Pd2Al3 (space group P-3m1), O at a vacancy of Pd near Pd on Al's site, replacing one 2d Al atom by RPBE (remark: not checked against measurements) => formation energy relative to that of interstitial O next to a vacancy of Al, vacancy on the 2d Al site -0.52 eV